Simulation summary

formula, system, theory, mean density of states in a window of roughly ±0.4 eV centred on EF [states/eV per atom]
Ta2PdSe6, "substitutional chlorine impurity at the selenium site (ClSe) (site 3 of 3) in a sheet, doped with 16.7% chlorine", DFT-PBE, 0.284